{"formula": "C5NbSi3Ta", "sg": "P3m1", "case": "at 3 GPa", "xc": "DFT-r2SCAN", "calculated VBM–CBM gap [eV]": 0.00}
{"formula": "Sn", "sg": "Cmcm", "xc": "DFT-HSE06", "calculated VBM–CBM gap [eV]": 0.37, "experiment": "Sn (α, Fd-3m): band gap 0.0 eV (0 K)"}